crystal  symmetry  system  theory  result
perovskite holmium chromite  -  -  r2SCAN+U  elastic shear modulus 108 GPa; Young's modulus E 277 GPa
chromium trioxide (101) surface  No. 62  spin polarisation off  r2SCAN+rVV10  specific surface energy 0.21 J/m2
Ga4HgAs4Te (2-12) surface  No. 1  -  r2SCAN+rVV10  specific surface energy 0.66 J/m2
calcite-type scandium borate (10-14) surface  -  -  r2SCAN+rVV10  specific surface energy 1.15 J/m2
AlYSeS2  No. 62  -  evGW0 from r2SCAN  minimum vertical QP gap in eigenvalue-only self-consistent GW with fixed W (evGW0) 3.46 eV
K2CsP  No. 225  -  HSE06 with spin-orbit coupling where it matters, averaged at 300 K  average hole effective mass (HSE06) 1.27 mₑ
NbGaSi  Fdd2  (111) surface  DFT (r2SCAN)  specific surface energy 1.77 J/m2
Ti7Si4N13  No. 166  -  r2SCAN, from the optical spectrum  free-carrier plasma frequency ωp 3.74 eV